DFT results

sublimation 1/2 Hf2(thd)2(OiPr)6(s) → HfC20H40O5(g), molecular crystal in P-1, 1 formula unit in the primitive cell, disorder replaced by one ordered configuration
functional: rev-vdW-DF2
remark: this method missed its lab check on differences between like compounds
change in zero-point energy on sublimation: -4.8 kJ/mol

sublimation 1/4 K4(OSiMe3)4(s) → KC3H9OSi(g), crystal of discrete molecules packed in F-43c, 2 f.u. in the primitive cell
functional: rev-vdW-DF2
remark: this method missed its lab check on differences between like compounds
change in zero-point energy on sublimation: -4.9 kJ/mol